DFT results

DFT (r2SCAN) run on Pr(HF)(BF4)2F in P2_1/m finished: H–F nearest-neighbor distance = 0.96 Å, B–F nearest-neighbor distance = 1.36 Å, Pr–F nearest-neighbor distance = 2.27 Å
DFT (r2SCAN) run on BaRh2Zn in Pmmn finished: Rh–Zn nearest-neighbor distance = 2.54 Å, Ba–Rh nearest-neighbor distance = 3.02 Å
DFT (r2SCAN) run on VCrB4 in P6/mmm finished: minimum B–B interatomic distance = 1.72 Å, V–B nearest-neighbor distance = 2.30 Å, Cr–B nearest-neighbor distance = 2.31 Å
DFT (r2SCAN) run on La2Ir4AuAs3 in P-4m2 finished: Ir–As nearest-neighbor distance = 2.36 Å, Ir–Au nearest-neighbor distance = 2.62 Å, La–Ir nearest-neighbor distance = 3.18 Å
r2SCAN+rVV10 run on LiPaI4 in C2/m finished: Li–I nearest-neighbor distance = 2.96 Å, Pa–I nearest-neighbor distance = 3.08 Å
r2SCAN+rVV10 run on HgGe2S4 in I4/m finished: Ge–S nearest-neighbor distance = 2.23 Å, Hg–S nearest-neighbor distance = 3.66 Å
DFT (r2SCAN) run on MoZnSn4 in I4/mcm finished: Mo–Zn nearest-neighbor distance = 2.68 Å, Mo–Sn nearest-neighbor distance = 2.90 Å
DFT (r2SCAN) run on Ni4GeB in C2/c finished: Ni–B nearest-neighbor distance = 2.06 Å, Ni–Ge nearest-neighbor distance = 2.33 Å
DFT (r2SCAN) run on Zr2TiIr3 in Immm finished: Ti–Ir nearest-neighbor distance = 2.60 Å, Zr–Ir nearest-neighbor distance = 2.75 Å
DFT (r2SCAN) run on V2Rh9Pd in P4/mmm finished: V–Rh nearest-neighbor distance = 2.60 Å, minimum Rh–Rh interatomic distance = 2.64 Å, Rh–Pd nearest-neighbor distance = 2.68 Å
DFT (r2SCAN) run on Ca2Pt2ZnSn3 in Cm finished: Pt–Zn nearest-neighbor distance = 2.67 Å, Pt–Sn nearest-neighbor distance = 2.71 Å, Ca–Pt nearest-neighbor distance = 2.98 Å
DFT (r2SCAN) run on LaAuO2 in P6_3/mmc finished: Au–O nearest-neighbor distance = 2.00 Å, La–O nearest-neighbor distance = 2.44 Å
DFT (r2SCAN) run on Ca2Ag4Ga3Sn in P-4m2 finished: Ag–Ga nearest-neighbor distance = 2.51 Å, Ag–Sn nearest-neighbor distance = 2.75 Å, Ca–Ag nearest-neighbor distance = 3.35 Å
r2SCAN+rVV10 run on C6H10N3O11P2Tb in C2/c finished: Tb–O nearest-neighbor distance = 2.26 Å
DFT (r2SCAN) run on CaAu11Ge in C2/m finished: Au–Ge nearest-neighbor distance = 2.55 Å, minimum Au–Au interatomic distance = 2.74 Å, Ca–Au nearest-neighbor distance = 3.36 Å
r2SCAN+rVV10 run on CaS2O3·6H2O in P-1 finished: H–O nearest-neighbor distance = 0.97 Å, S–O nearest-neighbor distance = 1.47 Å, minimum S–S interatomic distance = 2.02 Å, Ca–O nearest-neighbor distance = 2.36 Å
r2SCAN+U run on MgFeNpO6 in P-31c finished: Np–O nearest-neighbor distance = 2.01 Å, Fe–O nearest-neighbor distance = 2.06 Å, Mg–O nearest-neighbor distance = 2.07 Å
DFT (r2SCAN) run on Sr3Ir2Ge2 in Pbcm finished: Ir–Ge nearest-neighbor distance = 2.54 Å, Sr–Ir nearest-neighbor distance = 3.04 Å, Sr–Ge nearest-neighbor distance = 3.06 Å
r2SCAN+rVV10 run on CsK(OH)I in P2_1/m finished: O–H nearest-neighbor distance = 0.97 Å, K–O nearest-neighbor distance = 2.56 Å, Cs–O nearest-neighbor distance = 3.03 Å, H–I nearest-neighbor distance = 3.30 Å
DFT (r2SCAN) run on BaMg3GeN4 in Cm finished: Ge–N nearest-neighbor distance = 1.83 Å, Mg–N nearest-neighbor distance = 2.04 Å, Ba–N nearest-neighbor distance = 2.80 Å
DFT (r2SCAN) run on TaVCo in Imma finished: minimum V–V interatomic distance = 2.40 Å, V–Co nearest-neighbor distance = 2.44 Å, Ta–V nearest-neighbor distance = 2.83 Å
DFT (r2SCAN) run on Ni3Ge in I4/mmm finished: Ni–Ge nearest-neighbor distance = 2.48 Å, minimum Ni–Ni interatomic distance = 2.48 Å
DFT (r2SCAN) run on Ba4Pd3O9 in P1 finished: Pd–O nearest-neighbor distance = 1.96 Å, Ba–O nearest-neighbor distance = 2.53 Å
DFT (r2SCAN) run on Sr2ErReO6 in Fm-3m finished: Re–O nearest-neighbor distance = 1.95 Å, Er–O nearest-neighbor distance = 2.16 Å, Sr–O nearest-neighbor distance = 2.91 Å